Calculations on Br bound to the Al vacancy in TiAlN<sub>2</sub> [I4<sub>1</sub>/amd] (Br surrounded by 6 N, 3 Ti and 1 Al, one Ti atom leaving its own site for an Al site) with DFT-r2SCAN yield a Br LVM energy (lowest of 3 modes, fixed host) of 30 meV, a Br LVM energy (middle of 3 modes, fixed host) of 30 meV and a highest of the three localised-mode energies of bromine (frozen host) of 36 meV. Calculations on Br trapped at a vacancy of N in HfN [Fm-3m] (Br next to 6 Hf and 12 N) with DFT-r2SCAN yield a Br LVM energy (lowest of 3 modes, fixed host) of 32 meV, a Br LVM energy (middle of 3 modes, fixed host) of 32 meV and a highest of the three localised-mode energies of bromine (frozen host) of 32 meV.